[r2SCAN] orthorhombic HfMo₃Zr₂C₂N₄ in Amm2: mean nearest-neighbour (NN) distance of molybdenum for a coordination number of 6 = 2.237 Å